Compound; System; Functional; Result
O substituting for N at the 180° domain wall on (213̄0) in wurtzite AlN; IDB* inversion domain boundary, kinks every 2½ unit cells, wall step by motion of these kinks, defect charge +1, 1 defect per 123 Å² of wall; r²SCAN+rVV10; "shortest bond of O (at its best place at the wall) 1.91 Å; Bader charge of O (at its best place at the wall) -1.79 e; shortest bond of O (in its preferred domain) 1.95 Å; Bader charge of O (in its preferred domain) -1.80 e"
Sc in place of Al paired with O in place of N at the 180° domain wall on (21-30) in wurtzite AlN; an IDB* with a kink every 2½ cells, whose step moves those kinks, charge +1, defect at (0.333, 0.667, 0) and (0.667, 0.333, 0) of the non-polar parent's cell, one defect per 82 Å² of wall; r²SCAN+rVV10; "shortest bond of O (in its preferred domain) 1.91 Å; Bader charge of O (in its preferred domain) -1.72 e"
Mg_Al + O_N complex at the (101̄0)-plane 180° domain wall in wurtzite AlN; zigzag 180° wall of IDB* type, supercell charge 0, defect coordinates (0.333, 0.667, 0), (0.333, 0.667, -0.5) in the cell of the non-polar parent, A = 93 Å² per defect; r²SCAN+rVV10; "shortest bond of O (in its preferred domain) 1.90 Å; Bader charge of O (in its preferred domain) -1.79 e"
B_Al + O_N complex at the (101̄0)-plane 180° domain wall in wurtzite AlN; zigzag 180° wall of IDB* type, supercell charge +1, defect coordinates (0.333, 0.667, 0), (0.333, 0.667, -0.5) in the cell of the non-polar parent, A = 93 Å² per defect; r²SCAN+rVV10; "shortest bond of O (in its preferred domain) 1.84 Å; Bader charge of O (in its preferred domain) -1.75 e"
Mg_Ga + O_N complex at the (101̄0)-plane 180° domain wall in wurtzite GaN; zigzag 180° wall of IDB* type, supercell charge 0, defect coordinates (0.333, 0.667, 0), (-0.333, 0.333, 0) in the cell of the non-polar parent, A = 99 Å² per defect; r²SCAN+rVV10; "shortest bond of O (in its preferred domain) 1.98 Å; Bader charge of O (in its preferred domain) -1.42 e"